Simulation summary

Y2Ga3Ge2 (C2/m) | r2SCAN meta-GGA | colour CIELAB (L*): 83 | colour CIELAB (a*): 0.00 | colour CIELAB (b*): 0.00 | colour CIELAB (C*): 0.00